Computed values

r2SCAN predicts that NaLi2Si [R-3m] has a total magnetic moment per atom of 0.00 μB/atom. r2SCAN gives orthorhombic Zr2ScCTe [#63] a hyperbolic window width ΔE of 0.00 eV, a chroma of 8, a CIELAB L* of 71, a redness (a*) of 4, a color coordinate b* of 7 and a minimum ħω_p over polarizations of 2.39 eV. r2SCAN+rVV10 predicts that PtPr [Cmcm] has a volumetric mass density of 11.48 g cm⁻³, an energy relative to competing phases of 5 meV/atom and a DOS at the Fermi level of 0.64 per eV per atom. r2SCAN predicts that Y$_{4}$SbTe$_{3}$ [Pm$\bar{3}$m] has an E$_{form}$ of -1.52 eV atom⁻¹. r2SCAN predicts that CuIrZr$_{4}$ [I422] has a volume of 19.5 Å^3/atom. r2SCAN predicts that LuH$_{6}$P$_{3}$O$_{6}$ [R$\bar{3}$] has an E$_{form}$ of -1.59 eV atom⁻¹. the Bethe-Salpeter equation (on r2SCAN's bands) predicts that CaNb2O6 [Pbcn] (gap: G0W0) has a Bethe-Salpeter binding energy E$_{b}$ of the first singlet exciton of 1.101 eV, an E(first bright exciton) − E(S$_{1}$) of 173 meV, an energy spacing from the lowest singlet exciton (S$_{1}$) to the first nondark one of 2 meV, a total oscillator strength f$_{tot}$ of the first bright exciton of 0.15 per nm³, an oscillator strength of the first bright exciton along its strongest polarization direction of 0.5 per nm³ and an energy of the lowest singlet exciton relative to the lowest triplet of 79.7 meV. r2SCAN gives trisodium phosphate [P2$_{1}$3] a total magnetic moment per atom of 0.00 μB/atom. DD-r2SCANH with spin-orbit coupling gives SnAgCl$_{3}$ [R3c] an offset of the lowest direct gap above the band gap computed with DD-r²SCANH of 0.15 eV. an optimally tuned hybrid (PBE-based) gives Mg2RuH6 [R-3] a tuned percentage of short-range HF exchange of 17.1 % and a spread of the Wannier function used for tuning of 1.60 Å². r2SCAN predicts that hafnium oxysulfide [P2$_{1}$3] has an E$_{form}$ of -2.81 eV atom⁻¹. r2SCAN predicts that stishovite (SiO2) [P42/mnm] has a hole effective mass in the heaviest direction of 1.83 m_0, a minimum same-k energy spacing between the topmost valence band and the next near the valence band maximum of 0.88 eV and a smallest splitting between the lowest and next conduction bands near the conduction band minimum of 1.11 eV. isotropic Eliashberg theory in PBEsol predicts that AgReZr$_{2}$ [P4/mmm] has an isotropic Migdal–Eliashberg critical temperature of 3.5 K. r2SCAN+D4 predicts that CuC$_{4}$N$_{3}$ [Pmn2$_{1}$] (remark: without LO-TO splitting) has a highest optical phonon frequency at Γ of 2293 cm-1. r2SCAN gives IrRhP [F$\bar{4}$3m] a flat-surface solar absorptance of 38 %, a LSPR quality factor −ε′/ε″ (λ = 633 nm) of 0.00, a R at 633 nm of 45 %, a visible light transmittance of a film 10 nm thick of 29 % and a polarization contrast in reflectance at 633 nm of 0 points. HSE06 with spin-orbit coupling gives ordered Hg$_{0.5}$Zn$_{0.5}$As$_{2}$ [F222] an E$_{g}$,dir − E$_{g}$ (HSE06+SOC) of 0.57 eV and a SOC-induced band gap narrowing (HSE06) of 0.06 eV. r2SCAN+rVV10 gives BiSnPbBa [Pmmm] a volume of 32.1 Å^3/atom. r2SCAN predicts that half-Heusler PdMgSb has a ratio of the second-largest to the largest principal plasma energy of 1 and an a* minus b* in the CIE L*a*b* colour space of 68. r2SCAN+rVV10 predicts that Cd$_{3}$AsI$_{3}$ [Pm] has a volume of 36.6 Å^3/atom. r2SCAN+U predicts that Li3CoF5 [P-1] (remark: the magnetic order is undecided) has a largest local moment of 2.62 μ_B, a saturation magnetization of 0.39 T and an energy by which FM order is favored over the best competing order of 0.0 meV per magnetic atom. PBEsol predicts that Rh3CdIn2 [P-3m1] has a logarithmically averaged phonon energy ħω_log of 14.7 meV and a twice the first moment of the Eliashberg function α²F(ω) of 15 meV². HSE06 predicts that Li$_{2}$B$_{2}$S$_{5}$ [Cmcm] has a calculated E$_{g}$^dir of 3.50 eV. r2SCAN+rVV10 gives K5LiO2S [P4/mmm] a volumetric mass density of 1.90 g cm⁻³, an energy relative to competing phases of 39 meV/atom and an atomization energy per atom of 2.99 eV atom⁻¹. Experimentally, GaSe (phase not stated) has a hole mass of 0.5 m_e (density-of-states, approximate value, p-type, Hall constant). r2SCAN+rVV10, averaged at 300 K gives GaSe [P2/m] a direction-averaged hole mass of 0.95 m_0. r2SCAN gives Pb$_{2}$Li [I4$_{1}$/amd] a calculated bandgap energy of 0.00 eV. HSE06 gives Hg2BOF3 [Cm] a calculated bandgap energy of 3.47 eV. r2SCAN predicts that CsLuF4 [P21/c] (gap: own, wavelength: 589, thickness: 500) has a Δn at 589 nm of 0.017 and a reciprocal dispersive power of 69.6. r2SCAN+rVV10 predicts that TiBeRb$_{2}$O$_{4}$ [Cc] has a volume of 14.9 Å^3/atom. HSE06 predicts that Pb2ScSbO6 [R3] has a calculated bandgap energy of 4.12 eV. r2SCAN+rVV10 gives K2PbH2S3 [P1] a total magnetic moment per atom of 0.00 μB/atom. r2SCAN+rVV10 gives Cu2Ga2Se3S [C2] a volumetric mass density of 5.37 g cm⁻³, an energy relative to competing phases of 4 meV/atom and an atomization energy per atom of 3.78 eV atom⁻¹. r2SCAN+rVV10 gives AlLiRb$_{2}$H$_{6}$ [R$\bar{3}$m] a calculated E$_{g}$^dir of 3.41 eV.